Simulation summary

Q: What does DFT (r2SCAN) give for YPd5Si (space group P4/mmm)?
A: The K0 is 154 GPa.